Computed values

AlInN₂ (aluminum indium nitride) (P4/nmm) / DFT-PBE / elastic modulus C33 253.9 GPa / elastic modulus C44 95.11 GPa / VRH Poisson's ratio 0.271 / longitudinal acoustic velocity (polycrystalline average) 6.901 km s⁻¹ / speed of sound (shear waves, polycrystal) 3.870 km s⁻¹ / elastic Debye temperature θ_D 576.9 K
Li₂Zn₄PtNi intermetallic (R-3m) / PET-OMat-S (machine-learned potential) / enthalpy of formation -0.41 eV per atom
HfSnO4 (Cmmm), +3% biaxial strain in the (001) plane, other dimensions held / DFT-PBEsol / nearest-neighbor distance averaged over all atoms 2.095 Å / shortest Sn–X distance (X in the first shell) 2.104 Å / maximum first-shell bond length around tin 2.148 Å
Mg₂GaAl₃O₈ (magnesium gallium aluminum oxide) (Cm) / DFT-PBEsol / hole effective mass (harmonic mean over directions) 1.196 m₀